- In2TeS in Pmn21, (110) surface, 12.5 Å film: r²SCAN conduction band minimum below the vacuum level 3.76 eV